DFT results

compound & functional & remark & dissociation energy at 0 K [eV] \\
\hline
the gas-phase dissociation Se(NH2)2⁻ → Se(NH2)⁻ + NH2 & ωB97M-V//ωB97X-D3(BJ) & not checked against measurements; the ion is at best metastable; a dipole-bound anion wouldn't show in this basis & 0.69 \\